Simulation summary

crystal	system	functional	remark	adsorption energy difference from the bare surface (positive if weaker) [eV]
atomic H on O-precovered Ru(0001) (10.1 O/nm²)	supercell area of 1.59 nm²	rev-vdW-DF2	this method missed its lab check on clean surfaces; the clean surface's cell may differ in width	0.30
Mo(PhEt)2 adsorbed on Mo(110) precovered with 9.1 NH per nm²	1.75 nm² cell, PhEt: ethylbenzene	optB88-vdW//rev-vdW-DF2	the same calculation in rev-vdW-DF2 missed its lab check on clean surfaces; the program warned about an electronic state; it binds differently on the clean surface	1.02
(CH3)3CNH2 adsorbed on Rh(111) precovered with 7.9 NH per nm²	1.01 nm² cell	optB88-vdW//rev-vdW-DF2	the same calculation in rev-vdW-DF2 missed its lab check on clean surfaces; it binds differently on the clean surface	0.83
Ir(CH2CHCH2)3 adsorbed on CH3C-precovered Ir(111) with 3.7 CH3C per nm²	supercell area of 1.61 nm²	rev-vdW-DF2	this method missed its lab check on clean surfaces; it binds differently on the clean surface	0.61